Computed values

Ga6Ta10C (No. 162) | r2SCAN | avg. Im ε_inter for λ from 800 to 2500 nm: 32
IrNi2Si (No. 123) | r2SCAN | avg. Im ε_inter for λ from 800 to 2500 nm: 51
Zn2Au8Pd (No. 12) | r2SCAN | avg. Im ε_inter for λ from 800 to 2500 nm: 25
Hf2Sb3Te (No. 8) | r²SCAN+rVV10 | avg. Im ε_inter for λ from 800 to 2500 nm: 19
Sn4Ir7B3 (No. 176) | r2SCAN | avg. Im ε_inter for λ from 800 to 2500 nm: 36
SnAu2AgTe4 (No. 121) | r²SCAN+rVV10 | avg. Im ε_inter for λ from 800 to 2500 nm: 8.8
Ni2La2Sb (No. 127) | r2SCAN | avg. Im ε_inter for λ from 800 to 2500 nm: 35
MgYSi2 (No. 141) | r2SCAN | avg. Im ε_inter for λ from 800 to 2500 nm: 35
PtFe2Ta (No. 119) | r2SCAN | avg. Im ε_inter for λ from 800 to 2500 nm: 26
NiSrAs (No. 194) | r2SCAN | avg. Im ε_inter for λ from 800 to 2500 nm: 14
KRh2As2 (I4/mmm) | r2SCAN | avg. Im ε_inter for λ from 800 to 2500 nm: 8.7
Ga3Y7N2 (No. 65) | r2SCAN | avg. Im ε_inter for λ from 800 to 2500 nm: 20
BaSrCu2Sn4 (Amm2) | r2SCAN | avg. Im ε_inter for λ from 800 to 2500 nm: 19
ZrPdTe3 (No. 11) | r²SCAN+rVV10 | avg. Im ε_inter for λ from 800 to 2500 nm: 22
AlGa7Sr2 (No. 115) | r2SCAN | avg. Im ε_inter for λ from 800 to 2500 nm: 22
Pt5Rh6V (No. 65) | r2SCAN | avg. Im ε_inter for λ from 800 to 2500 nm: 93
V4Sc2Si3C3 (No. 15) | r2SCAN | avg. Im ε_inter for λ from 800 to 2500 nm: 43
CoNiCa2N2 (No. 136) | r2SCAN | avg. Im ε_inter for λ from 800 to 2500 nm: 11
AgCuSn2Se4 (Fmm2) | r²SCAN+rVV10 | avg. Im ε_inter for λ from 800 to 2500 nm: 7.3
Ru2Ti3Zr (No. 123) | r2SCAN | avg. Im ε_inter for λ from 800 to 2500 nm: 40
RuTaAs (No. 62) | r2SCAN | avg. Im ε_inter for λ from 800 to 2500 nm: 34
Ni6Zn2CN (P4/mmm) | r2SCAN | avg. Im ε_inter for λ from 800 to 2500 nm: 29
RuMgGe4 (No. 140) | r2SCAN | avg. Im ε_inter for λ from 800 to 2500 nm: 21
ZnPtRuNb (No. 119) | r2SCAN | avg. Im ε_inter for λ from 800 to 2500 nm: 19
La4GeSbS2 (P2/m) | r²SCAN+rVV10 | avg. Im ε_inter for λ from 800 to 2500 nm: 5.6
Cr2B3 (No. 63) | r2SCAN | avg. Im ε_inter for λ from 800 to 2500 nm: 49
Ru2SnP (Pmmn) | r2SCAN | avg. Im ε_inter for λ from 800 to 2500 nm: 30
BaSrFe2O6 (P4/mmm) | r²SCAN+U | avg. Im ε_inter for λ from 800 to 2500 nm: 6.2
Ga3CuY (No. 119) | r2SCAN | avg. Im ε_inter for λ from 800 to 2500 nm: 27
Co3Ge (No. 63) | r2SCAN | avg. Im ε_inter for λ from 800 to 2500 nm: 32
Zn2Pd4TiHf (No. 123) | r2SCAN | avg. Im ε_inter for λ from 800 to 2500 nm: 34
In3Rh4La2 (No. 64) | r2SCAN | avg. Im ε_inter for λ from 800 to 2500 nm: 42